Simulation summary

Mg1 N1 O1 Y1 (space group No. 123)
functional: SCAN
ΔE<sub>f</sub>: -2.38 eV per atom

Hf<sub>7</sub>ZrAl<sub>4</sub> intermetallic (space group No. 8)
functional: r2SCAN+D3(BJ)
ΔE<sub>f</sub>: -0.23 eV per atom

YbLu<sub>3</sub>Co<sub>8</sub> intermetallic (space group No. 115)
functional: optB88-vdW
remark: doubtful: it includes the strain energy of another functional's geometry
ΔE<sub>f</sub>: -0.29 eV per atom

Fe<sub>8</sub>Co<sub>2</sub>AlSn intermetallic (space group No. 139)
functional: r2SCAN+rVV10
remark: doubtful: it includes the strain energy of another functional's geometry
ΔE<sub>f</sub>: -0.02 eV per atom

CsBeCl<sub>3</sub> (cesium beryllium chloride) (space group No. 12)
functional: DFT (PBEsol)
ΔE<sub>f</sub>: -1.79 eV per atom

Br2 Cl3 I1 Rb2 S1 (space group No. 42)
functional: DFT (LDA)
ΔE<sub>f</sub>: -1.22 eV per atom

ScWN<sub>3</sub> (scandium tungsten nitride) (space group No. 11)
functional: DFT (LDA)
ΔE<sub>f</sub>: -1.28 eV per atom

Mg4IrAuSn2 (space group P-6m2)
functional: LAK
remark: doubtful: it includes the strain energy of another functional's geometry
ΔE<sub>f</sub>: -0.30 eV per atom